Q: What does r2SCAN give for ZrPtIn (space group F-43m)?
A: The B_0 is 132 GPa.

Task: estimate the r2SCAN result for orthorhombic Ni2H (space group Pbcn, no. 60).
Answer: B_0 208 GPa

Q: What does r2SCAN give for orthorhombic Cu2GeS3 (space group Imm2, no. 44)?
A: The B_0 is 82 GPa.

Task: estimate the r2SCAN result for Cr5S9 (space group R-3m).
Answer: B_0 54 GPa

Task: estimate the r2SCAN+rVV10 result for Ra5PS3 (space group Cm).
Answer: B_0 30 GPa

Task: estimate the r2SCAN+rVV10 result for orthorhombic GaTi4Ge2SbO16 (space group Pmma, no. 51).
Answer: B_0 226 GPa

Q: What does r2SCAN+rVV10 give for rhombohedral KSbTe2 (space group R-3m, no. 166)?
A: The B_0 is 31 GPa.

Task: estimate the r2SCAN result for tetragonal YFe11Al (space group P4/nmm, no. 129).
Answer: B_0 119 GPa

Q: What does r2SCAN give for orthorhombic NaCaVO4 (space group Cmcm, no. 63)?
A: The B_0 is 80 GPa.

Q: What does r2SCAN give for trigonal Ti2Zn2N (space group P-3m1, no. 164)?
A: The B_0 is 136 GPa.

Task: estimate the r2SCAN result for Sc2SbS (space group Pnma).
Answer: B_0 83 GPa

Q: What does r2SCAN give for orthorhombic TlBa2F7 (space group P2_12_12_1, no. 19)?
A: The B_0 is 60 GPa.

Task: estimate the r2SCAN result for orthorhombic Zr3Nb2MnGe3 (space group Immm, no. 71).
Answer: B_0 136 GPa

Task: estimate the r2SCAN result for tetragonal ErNi6Pt24Pb (space group P4/mmm, no. 123).
Answer: B_0 221 GPa

Task: estimate the r2SCAN result for tetragonal Ti2V5W2Cd5 (space group P4/mmm, no. 123).
Answer: B_0 105 GPa

Q: What does r2SCAN+rVV10 give for rhombohedral Ge31ReTe8Se24 (space group R3m, no. 160)?
A: The B_0 is 37 GPa.